[anisotropic Eliashberg theory in r2SCAN] LiTiAl6 (No. 225), spin-orbit: if heavy: superconducting temperature by anisotropic Eliashberg theory in r2SCAN, with any correction for spin-orbit coupling = 0.0 K
[anisotropic Eliashberg theory in r2SCAN] NbB2 (No. 166): superconducting temperature by anisotropic Eliashberg theory in r2SCAN, with any correction for spin-orbit coupling = 0.0 K
[anisotropic Eliashberg theory in r2SCAN] CaB2 (No. 191), spin-orbit: if heavy: superconducting temperature by anisotropic Eliashberg theory in r2SCAN, with any correction for spin-orbit coupling = 68.8 K
[anisotropic Eliashberg theory in r2SCAN] YRh4B4 (P42/nmc), spin-orbit: if heavy: superconducting temperature by anisotropic Eliashberg theory in r2SCAN, with any correction for spin-orbit coupling = 13.7 K
[anisotropic Eliashberg theory in r2SCAN] MgAl2B2 (P-3m1), spin-orbit: if heavy: superconducting temperature by anisotropic Eliashberg theory in r2SCAN, with any correction for spin-orbit coupling = 3.4 K
[anisotropic Eliashberg theory in r2SCAN] CrRu3B8 (No. 25), spin-orbit: if heavy: superconducting temperature by anisotropic Eliashberg theory in r2SCAN, with any correction for spin-orbit coupling = 0.0 K
[anisotropic Eliashberg theory in r2SCAN] B2 ScRu (Pm-3m): superconducting temperature by anisotropic Eliashberg theory in r2SCAN, with any correction for spin-orbit coupling = 0.2 K
[anisotropic Eliashberg theory in r2SCAN] Nb4CP3 (No. 194), spin-orbit: if heavy: superconducting temperature by anisotropic Eliashberg theory in r2SCAN, with any correction for spin-orbit coupling = 0.0 K
[anisotropic Eliashberg theory in r2SCAN] LiMgCoB6 (No. 51), spin-orbit: if heavy: superconducting temperature by anisotropic Eliashberg theory in r2SCAN, with any correction for spin-orbit coupling = 2.1 K
[anisotropic Eliashberg theory in r2SCAN] Sr2La (No. 129), spin-orbit: if heavy: superconducting temperature by anisotropic Eliashberg theory in r2SCAN, with any correction for spin-orbit coupling = 1.0 K
[anisotropic Eliashberg theory in r2SCAN] LiBe6 (R-3), spin-orbit: if heavy: superconducting temperature by anisotropic Eliashberg theory in r2SCAN, with any correction for spin-orbit coupling = 0.5 K
[anisotropic Eliashberg theory in r2SCAN] CaNb2CN2 (P-3m1): superconducting temperature by anisotropic Eliashberg theory in r2SCAN, with any correction for spin-orbit coupling = 9.5 K
[anisotropic Eliashberg theory in r2SCAN] ZrZn3 (No. 221), spin-orbit: if heavy: superconducting temperature by anisotropic Eliashberg theory in r2SCAN, with any correction for spin-orbit coupling = 2.3 K
[anisotropic Eliashberg theory in r2SCAN] LiPdH (No. 123): superconducting temperature by anisotropic Eliashberg theory in r2SCAN, with any correction for spin-orbit coupling = 12.2 K
[anisotropic Eliashberg theory in r2SCAN] Sc8O7 (No. 166): superconducting temperature by anisotropic Eliashberg theory in r2SCAN, with any correction for spin-orbit coupling = 16.2 K
[anisotropic Eliashberg theory in r2SCAN] Ti2Nb2CN3 (No. 166), spin-orbit: if heavy: superconducting temperature by anisotropic Eliashberg theory in r2SCAN, with any correction for spin-orbit coupling = 16.9 K